First-principles data

underdense amorphous InGaZnO4 of density 5.24 g/cm³, Zn atom (bonded to 4 O; 2.97 Å from the defect) at interstitial H (charge -1; as a hydroxyl; nearest metals Zn at 2.5 Å, Ga at 2.5 Å, In at 2.6 Å, In at 2.7 Å and Zn at 3.0 Å) | DFT (r2SCAN) (remark: such values missed their lab check; a learned potential made the glass; metals trap two of the electrons, and in HSE06 such forms are almost never as stable as charge +1; includes a lasting rearrangement of the glass) | nuclear quadrupole coupling constant C_Q of ⁶⁷Zn 30.1 MHz | quadrupolar asymmetry parameter η_Q 0.44
a-InZnO (In:Zn = 1:5), Zn atom (with a share of the trapped electrons; neighbours O at 1.95, 1.97 and 1.99 Å; nearest metal Zn at 2.63 Å; 2.49 Å from the defect) at interstitial H (charge -1; as a hydroxyl; nearest metals Zn at 2.4 Å, Zn at 2.5 Å, Zn at 2.5 Å, Zn at 2.6 Å and Zn at 2.7 Å) | DFT (r2SCAN) (remark: such values missed their lab check; a learned potential made the glass; metals trap two of the electrons, and in HSE06 such forms are almost never as stable as charge +1; includes a lasting rearrangement of the glass; the sign means little, as η is near 1) | nuclear quadrupole coupling constant C_Q of ⁶⁷Zn 7.7 MHz | quadrupolar asymmetry parameter η_Q 0.98
amorphous Ga-Zn oxide (Ga:Zn = 1:5), Zn atom (bonded to 4 O; to 5 O without the defect; 2.69 Å from the defect) at an O vacancy holding one H (charge -1; as H on metal; the missing O was bonded to 4 Zn; nearest metals Zn at 1.8 Å, Zn at 1.8 Å, Zn at 2.2 Å, Zn at 2.7 Å and Zn at 3.3 Å) | LAK on r2SCAN geometries (remark: such values missed their lab check; a learned potential made the glass; metals trap two of the electrons, and in HSE06 such forms are almost never as stable as charge +1) | nuclear quadrupole coupling constant C_Q of ⁶⁷Zn 17.5 MHz
a-InZnO (In:Zn = 1:3), Zn atom (bonded to 4 O; to 3 O without the defect; 3.89 Å from the defect) at an O vacancy holding two H (charge +2; as one H on metal and a hydroxyl; the missing O was bonded to 2 In and 2 Zn; nearest metals Zn at 1.8 Å, Zn at 2.3 Å, In at 2.5 Å, In at 2.6 Å and Zn at 2.8 Å) | LAK on r2SCAN geometries (remark: such values missed their lab check; a learned potential made the glass) | nuclear quadrupole coupling constant C_Q of ⁶⁷Zn 47.6 MHz
amorphous indium gallium zinc oxide with an atomic ratio of In:Ga:Zn = 4:2:3, Zn atom (bonded to 4 O at 1.89 to 2.19 Å), melt-quench model no. 1, without defects | r2SCAN with semicore states (remark: such values missed their lab check; a learned potential made the glass) | nuclear quadrupole coupling constant C_Q of ⁶⁷Zn -25.9 MHz
amorphous indium gallium zinc oxide with an atomic ratio of In:Ga:Zn = 5:1:6, Zn atom (bonded to 4 O; 2.90 Å from the defect) at an O vacancy (charge 0; the missing O was bonded to 1 In, 1 Ga and 2 Zn; nearest metals Ga at 1.5 Å, In at 2.0 Å, Zn at 2.1 Å, Zn at 2.8 Å and Zn at 2.9 Å) | LAK on r2SCAN geometries (remark: such values missed their lab check; a learned potential made the glass) | nuclear quadrupole coupling constant C_Q of ⁶⁷Zn 38.5 MHz
amorphous indium gallium zinc oxide with an atomic ratio of In:Ga:Zn = 1:1:2, Zn atom (bonded to 4 O; 2.90 Å from the defect) at an O vacancy holding one H (charge +1; as H on metal; the missing O was bonded to 1 In and 2 Zn; nearest metals Zn at 1.8 Å, In at 2.0 Å, Zn at 2.8 Å, Zn at 2.9 Å and Zn at 3.0 Å) | DFT (r2SCAN) (remark: such values missed their lab check; a learned potential made the glass) | nuclear quadrupole coupling constant C_Q of ⁶⁷Zn 27.7 MHz | quadrupolar asymmetry parameter η_Q 0.23
amorphous In-Ga-Zn oxide (In:Ga:Zn = 1:1:4), Zn atom (bonded to 4 O at 1.92 to 2.05 Å), defect-free, quenched sample 3 | r2SCAN with semicore states (remark: such values missed their lab check; a learned potential made the glass) | nuclear quadrupole coupling constant C_Q of ⁶⁷Zn 16.1 MHz
amorphous indium gallium zinc oxide with an atomic ratio of In:Ga:Zn = 2:1:2, Zn atom (bonded to 4 O; 3.17 Å from the defect) at an O vacancy (charge +2; the missing O was bonded to 2 In, 1 Ga and 1 Zn; nearest metals Zn at 2.0 Å, Ga at 2.4 Å, In at 2.4 Å, In at 2.4 Å and Zn at 3.2 Å) | DFT (r2SCAN) (remark: such values missed their lab check; a learned potential made the glass; includes a lasting rearrangement of the glass) | nuclear quadrupole coupling constant C_Q of ⁶⁷Zn 28.2 MHz | quadrupolar asymmetry parameter η_Q 0.33